- V2Mg3O8 (No. 64), W at the vanadium position, 1 out of 4: HISS theoretical HOMO-LUMO gap 3.489 eV, net spin magnetic moment per cell 1 μB, maximum site-projected spin moment 0.792 μB
- SnCdZnGeAs4 (No. 1): DFT-PBEsol V/N 25.1 A^3/atom
- Fe2Ca2Ge2N (No. 12): BEEF-vdW density of states within about 0.2 eV of the Fermi energy 0.490 states/eV per atom
- Al2Ga3InN6 (No. 3): DFT-HSE06 theoretical largest eigenvalue gap in the neighborhood of the Fermi level 3.039 eV, theoretical HOMO-LUMO gap 3.039 eV
- Mg6CaSr (No. 123): MS1 (remark: doubtful: it includes the strain energy of another functional's geometry) ΔE_f 0.00 eV per atom
- PtBa2As2 (No. 12), (010) surface, film 6.4 angstroms in thickness: DFT-r2SCAN average nearest-neighbor distance ⟨d_NN⟩ 2.754 angstrom, separation of the film's two opposite outermost atomic planes 5.187 angstrom, shortest nearest-neighbor distance 2.436 angstrom
- ScAuGa (P63/mmc), (11-20) surface, 6.6 Å film: DFT (LDA) (remark: doubtful) density of states within about 0.2 eV of the Fermi energy 0.902 states/eV per atom
- Zr5Hf3N8 (No. 156): DFT-r2SCAN density of states within about 0.4 eV of the Fermi energy 0.252 states/eV per atom
- ZnC4H4O4 (No. 5), neutral missing O atom (site 2 of 2), periodic cell with 52 atoms: SCAN theoretical largest eigenvalue gap in the neighborhood of the Fermi level 3.411 eV, theoretical HOMO-LUMO gap 3.411 eV
- NiPt2CoFe2 (No. 99), (110) surface, film 7.5 angstroms in thickness: DFT-r2SCAN magnetization M 1.67 μB/atom
- PbCd5S6 (No. 12): DFT-r2SCAN electron effective mass 0.27 mₑ
- PtAuAg2 (C2/m): DFT-PBEsol density of states within about 0.2 eV of the Fermi energy 0.383 states/eV per atom, average v_F 8.010 10⁵ m/s, G_H 44.62 GPa, Hill-averaged Young's modulus 123.2 GPa, Poisson's ratio (Voigt–Reuss–Hill average) 0.380, aggregate compressional wave velocity V_P 3.847 km/s
- Ni3GeSe4 (I-42m), (100) surface, 5.4 Å film: DFT-r2SCAN average nearest-neighbor distance ⟨d_NN⟩ 2.288 angstrom, separation of the film's two opposite outermost atomic planes 5.628 angstrom, shortest nearest-neighbor distance 2.237 angstrom
- Sn5Cu6Au (No. 187), Pd at the Cu position (site 1 of 3), 1 out of 18: DFT (LDA) (remark: doubtful: it includes the strain energy of another functional's geometry) ΔE_sub -1.04 eV
- AlCuMg2 (No. 99): OFR2 density of states within about 0.2 eV of the Fermi energy 0.347 states/eV per atom, average v_F 9.822 10⁵ m/s
- SnHg3S4 (I-42m): DFT-PBEsol (remark: doubtful: the cell is unstable against strain in DFT) elastic modulus C11 60.34 GPa, elastic modulus C12 51.26 GPa, elastic modulus C13 49.62 GPa, elastic modulus C33 61.52 GPa, elastic modulus C44 -14.66 GPa
- ZnCaPH (No. 166), (11-20) surface, film 8.0 angstroms in thickness: DFT-HSE06 theoretical smallest valence-to-conduction band gap at the same k-point 2.127 eV
- Al6TaTi5 (No. 65): v2-sregTM density of states within about 0.4 eV of the Fermi energy 0.766 states/eV per atom
- LaK2RbBr6 (No. 146), neutral missing La atom, periodic cell with 40 atoms: MS1 net spin magnetic moment per cell 2.996 μB, maximum site-projected spin moment 0.379 μB
- Ti2Hf3S2Se8 (No. 12), two-dimensional (2D) nanosheet, layer number N = 1: HSE06+D3(BJ) (remark: doubtful: this k-mesh is coarse for a metal) electron affinity (EA) 5.13 eV
- ScRuNiZn (F-43m), (110) surface, 4.3 Å film: DFT-r2SCAN theoretical E_gap 0.00 eV
- GaZn5Ca6 (No. 65), (010) surface, film 7.6 angstroms in thickness: r2SCAN+SOC WF 3.10 eV
- Y6BS5 (No. 12): DFT-PBEsol V/N 20.2 A^3/atom
- InYSe3 (No. 160), two-dimensional (2D) nanosheet, layer number N = 1: rev-vdW-DF2 (remark: doubtful) ionization potential (IP) 5.07 eV
- Lu8O8H3F5 (No. 160): DFT-r2SCAN ΔE_f -3.50 eV per atom
- W3Si5C8 (No. 6), N at the C position (site 6 of 8), 1 out of 16: DFT-r2SCAN lattice parameter a 5.634 angstrom, b lattice parameter 3.070 angstrom, lattice constant c 10.47 angstrom, doped-site bond distance d_avg, averaged over the 4 nearest neighbours 1.968 angstrom, relative change in volume per atom -0.457 %
- GaInNSb (No. 31), Si at the N position, 1 out of 8: r2SCAN+D4 density of states within about 0.4 eV of the Fermi energy 0.097 states/eV per atom
- InAlBSb3 (Imm2): DFT-r2SCAN V/N 27.2 A^3/atom
- TiNiAl2 (P4/mmm): DFT-HSE06 theoretical E_gap 0.00 eV
- RhLaAsF (No. 129): r2SCAN+SOC theoretical E_gap 0.00 eV
- AlPt2MgBa (No. 119): PET-OMAD-S (machine-learned potential) V/N 21.3 A^3/atom
- Pd3Ge4 (No. 166): DFT-PBEsol incompressibility 126 GPa